{"formula": "Ti2GeC MAX phase", "sg": "P63/mmc", "case": "(10-10)-oriented surface", "xc": "r2SCAN+rVV10", "work function φ [eV]": 4.11}
{"formula": "Sc4TeS2", "sg": "Cmcm", "case": "(023)-oriented surface", "xc": "DFT (r2SCAN)", "work function φ [eV]": 3.09}